DFT (PBEsol) gives the (001) surface of NdAsO4 (I41/a) (5.7 Å film) a surface energy per unit area of 0.69 J m⁻². LAK gives HfZr2CN2 (I4/mmm) a N(E) within ~0.4 eV of E_F of 0.242 states/eV per atom. r2SCAN meta-GGA gives Zr3Ir2RhAl3 (P-62m) an average volume per atom of 17.3 Å3/atom. DFT-LDA gives bismuth oxysulfide (001) (Pnnm) (7.6 Å thin film) an electron affinity of 3.60 eV.